DFT results

bare W(110), reaction [C6H5O3P]H* + MoCl5 → [C6H5O3P]MoCl4* + HCl at a full inhibitor layer of phenylphosphonic acid (bound by PhPO3H2 → PC6H6O3* + ½ H2; 2.0 per nm²), 1.48 nm² cell, gas at 10 Pa / transition-state theory on rev-vdW-DF2//r2SCAN+rVV10 (remark: not checked against measurements; the adsorbed precursor is ionized, so this holds only at about one per cell; with estimated vibrations) / log₁₀ of the net reaction rate per surface site (s⁻¹) at 250 °C, side reactions ignored 4.1 / log₁₀ of the net reaction rate per surface site (s⁻¹) at 400 °C, side reactions ignored 4.1 / log₁₀ of the net reaction rate per surface site (s⁻¹) at 550 °C, side reactions ignored 4.0
a-HfO2 with a surface OH coverage of 6.7 per nm², reaction O-H* + MoCl5 → O-MoCl4* + HCl at a full inhibitor layer of acetylacetone (enol) (bound by Hacac + OH* → C5H7O2* + H2O; 3.3 per nm²), 1.19 nm² cell, gas at 10 Pa / transition-state theory on optB88-vdW//r2SCAN+rVV10 (remark: not checked against measurements; a product has no bond to the surface, and might desorb; a surface atom is drawn up, over an unknown barrier; an electron may have moved between the precursor and the surface; from a constrained structure, not a true saddle; one patch of a glass that a learned potential made; the adsorbed precursor is ionized, so this holds only at about one per cell; with estimated vibrations) / log₁₀ of the net reaction rate per surface site (s⁻¹) at 250 °C, side reactions ignored -3.0 / log₁₀ of the net reaction rate per surface site (s⁻¹) at 400 °C, side reactions ignored -2.8 / log₁₀ of the net reaction rate per surface site (s⁻¹) at 550 °C, side reactions ignored -2.6
clean TiN(100), reaction Ru(EtCp)(NC4H4) → C11H12NRu* + H* (by C-H scission, on the surface's metal atoms; Ru(EtCp)(NC4H4) = (ethylcyclopentadienyl)(pyrrolyl)ruthenium) at a full inhibitor layer of acetic acid (bound by AcOH → C2H3O2* + ½ H2; 5.6 per nm²), 1.78 nm² cell, gas at 10 Pa / transition-state theory on r2SCAN+rVV10 (remark: not checked against measurements; from a constrained structure, not a true saddle; its electronic state is in doubt; the final products' energy is unknown; with estimated vibrations) / log₁₀ of the net reaction rate per surface site (s⁻¹) at 150 °C, side reactions ignored -45.1 / log₁₀ of the net reaction rate per surface site (s⁻¹) at 250 °C, side reactions ignored -36.7 / log₁₀ of the net reaction rate per surface site (s⁻¹) at 350 °C, side reactions ignored -30.9
a-SiO2 with a surface OH coverage of 4.1 per nm², reaction O-H* + AlH3(NMe3) → O-AlH2(NMe3)* + H2 (AlH3(NMe3) = trihydrido(trimethylamine)aluminium) at a full inhibitor layer of (dimethylamino)trimethylsilane (bound by SiMe3(NMe2) + H* → SiC3H9* + C2H7N; 2.8 per nm²), 1.45 nm² cell, gas at 10 Pa / transition-state theory on HSE06-D3(BJ)//r2SCAN+rVV10 (remark: not checked against measurements; one patch of a glass that a learned potential made; the slab has a lower form; with estimated vibrations) / log₁₀ of the net reaction rate per surface site (s⁻¹) at 150 °C, side reactions ignored -10.4 / log₁₀ of the net reaction rate per surface site (s⁻¹) at 250 °C, side reactions ignored -8.6 / log₁₀ of the net reaction rate per surface site (s⁻¹) at 350 °C, side reactions ignored -7.3
pristine Ru(0001), reaction Ru(EtCp)2 → C14H17Ru* + H* (by C-H scission; Ru(EtCp)2 = bis(ethylcyclopentadienyl)ruthenium) at a full inhibitor layer of octylphosphonic acid (bound by OctPO3H2 → PC8H18O3* + ½ H2; 5.7 per nm²), 1.57 nm² cell, gas at 10 Pa / transition-state theory on optB88-vdW//r2SCAN+rVV10 (remark: not checked against measurements; a structure isn't fully relaxed; a surface atom is drawn up, over an unknown barrier; from a constrained structure, not a true saddle; the final products' energy is unknown; with estimated vibrations) / log₁₀ of the net reaction rate per surface site (s⁻¹) at 150 °C, side reactions ignored -137.6 / log₁₀ of the net reaction rate per surface site (s⁻¹) at 250 °C, side reactions ignored -111.6 / log₁₀ of the net reaction rate per surface site (s⁻¹) at 350 °C, side reactions ignored -93.9
pristine Cu(111), reaction MoO2(acac)2 → C10H13MoO6* + H* (by C-H scission; MoO2(acac)2 = bis(acetylacetonato)dioxomolybdenum), 1.48 nm² cell, gas at 10 Pa / transition-state theory on rev-vdW-DF2//r2SCAN+rVV10 (remark: this method missed its lab check on sticking probabilities; assumes that the H is carried off; from a constrained structure, not a true saddle; with estimated vibrations) / log₁₀ of the net reaction rate per surface site (s⁻¹) at 150 °C, side reactions ignored 1.8 / log₁₀ of the net reaction rate per surface site (s⁻¹) at 250 °C, side reactions ignored 1.3 / log₁₀ of the net reaction rate per surface site (s⁻¹) at 350 °C, side reactions ignored 0.5 / log₁₀ of the net reaction rate per surface site (s⁻¹) at 450 °C, side reactions ignored 0.0
a-Si3N4 with 4.3 F/nm² and 4.3 NH/nm², reaction N-H* + Ru(EtCp)2 → N-Ru(EtCp)* + EtCpH (Ru(EtCp)2 = bis(ethylcyclopentadienyl)ruthenium), 1.16 nm² cell, gas at 10 Pa / transition-state theory on r2SCAN+rVV10 (remark: this method missed its lab check on sticking probabilities; crowded by its periodic images; its edge-sharing tetrahedra may be unusually reactive; one patch of a glass that a learned potential made; the product can fall back, so it assumes a further step that takes 1 s; the slab has a lower form) / log₁₀ of the net reaction rate per surface site (s⁻¹) at 150 °C, side reactions ignored -22.8 / log₁₀ of the net reaction rate per surface site (s⁻¹) at 250 °C, side reactions ignored -17.8 / log₁₀ of the net reaction rate per surface site (s⁻¹) at 350 °C, side reactions ignored -14.3 / log₁₀ of the net reaction rate per surface site (s⁻¹) at 450 °C, side reactions ignored -12.0
Mo native oxide, modeled as a-MoO3 with 4.1 OH/nm², reaction [C2H3O2]* + MoCl5 → Cl* + [C2H3O2]MoCl4* at a full inhibitor layer of acetic acid (bound by AcOH + OH* → C2H3O2* + H2O; 4.1 per nm²), less one molecule per cell,, 1.46 nm² cell, gas at 10 Pa / transition-state theory on HSE06-D3(BJ)//r2SCAN+rVV10 (remark: not checked against measurements; a structure isn't fully relaxed; an unconfirmed saddle; one patch of a glass that a learned potential made; the product can fall back, so it assumes a further step that takes 1 s; the reference layer relaxed to a lower form; with estimated vibrations) / log₁₀ of the net reaction rate per surface site (s⁻¹) at 250 °C, side reactions ignored -7.7 / log₁₀ of the net reaction rate per surface site (s⁻¹) at 400 °C, side reactions ignored -9.0 / log₁₀ of the net reaction rate per surface site (s⁻¹) at 550 °C, side reactions ignored -9.8